Computed values

At the DFT (r2SCAN) level, triclinic ZrSn4O10 (space group P-1) shows a bulk modulus B0 of 208 GPa.

According to DFT (r2SCAN), orthorhombic CaIr2B2 (space group Fddd) has a bulk modulus B0 of 188 GPa.

At the r²SCAN+rVV10 level, monoclinic Mg2HgZn2Se5 (space group C2) shows a bulk modulus B0 of 57 GPa.

At the DFT (r2SCAN) level, monoclinic LaSb3O9 (space group P21/m) shows a bulk modulus B0 of 141 GPa.

According to r²SCAN+rVV10, monoclinic K2Pt2Sn (space group C2/c) has a bulk modulus B0 of 51 GPa.

According to DFT (r2SCAN), monoclinic FeCo3B4 (space group Pm) has a bulk modulus B0 of 294 GPa.

At the DFT (r2SCAN) level, tetragonal Fe3Ni4Ga (space group I4/mmm) shows a bulk modulus B0 of 187 GPa.

At the DFT (r2SCAN) level, HoRh6GeSi3 (space group P-6m2) shows a bulk modulus B0 of 215 GPa.

At the DFT (r2SCAN) level, monoclinic Mg17Al11Pb (space group Cm) shows a bulk modulus B0 of 52 GPa.

According to DFT (r2SCAN), orthorhombic La2NiGaSi2 (space group Pmm2) has a bulk modulus B0 of 89 GPa.

At the r²SCAN+rVV10 level, orthorhombic La5RuPb2 (space group Pbam) shows a bulk modulus B0 of 50 GPa.

At the r²SCAN+rVV10 level, Cd2Sn2SbP3 (space group C2) shows a bulk modulus B0 of 60 GPa.

At the DFT (r2SCAN) level, orthorhombic MnFe6Co5 (space group Cmmm) shows a bulk modulus B0 of 180 GPa.

According to DFT (PBEsol), orthorhombic Mg3RhSn (space group Cmcm) has a bulk modulus B0 of 72 GPa.

According to DFT (r2SCAN), cubic Ag3TaS4 (space group P-43m) has a bulk modulus B0 of 24 GPa.

According to DFT (r2SCAN), Ti15VO24 (space group P1) has a bulk modulus B0 of 230 GPa.

According to DFT (r2SCAN), cubic Ti8N7 (space group Fm-3m) has a bulk modulus B0 of 264 GPa.

At the DFT (r2SCAN) level, Sc17NbMo3O36 (space group P1) shows a bulk modulus B0 of 178 GPa.

According to DFT (r2SCAN), orthorhombic Ba2PdGe3 (space group Fmmm) has a bulk modulus B0 of 55 GPa.

At the r²SCAN+rVV10 level, tetragonal Y6Al3O2 (space group I4/mmm) shows a bulk modulus B0 of 71 GPa.

At the DFT (r2SCAN) level, Zr3Cu4Si2 (space group P-62m) shows a bulk modulus B0 of 150 GPa.

At the r²SCAN+rVV10 level, skutterudite Sn3Ir2Se3 (space group R-3) shows a bulk modulus B0 of 109 GPa.

According to DFT (r2SCAN), orthorhombic La4Ni3Ru (space group Pmm2) has a bulk modulus B0 of 54 GPa.

At the r²SCAN+rVV10 level, CdInSbTe (space group R3m) shows a bulk modulus B0 of 44 GPa.

At the DFT (r2SCAN) level, monoclinic BaBS3 (space group P21/c) shows a bulk modulus B0 of 27 GPa.

According to DFT (r2SCAN), Ta7Cr (space group R-3m) has a bulk modulus B0 of 185 GPa.

According to DFT (r2SCAN), Hf5MoSi4 (space group P4/m) has a bulk modulus B0 of 165 GPa.

According to r²SCAN+rVV10, HfTe4 (space group P4/mcc) has a bulk modulus B0 of 33 GPa.

According to r²SCAN+rVV10, Gd5N (space group C2/m) has a bulk modulus B0 of 48 GPa.

At the DFT (r2SCAN) level, rhombohedral SrEuO2 (space group R-3m) shows a bulk modulus B0 of 98 GPa.

At the r²SCAN+rVV10 level, orthorhombic Li3AuS2 (space group Ibam) shows a bulk modulus B0 of 44 GPa.

According to r²SCAN+rVV10, Ti6AlSn (space group P-6m2) has a bulk modulus B0 of 126 GPa.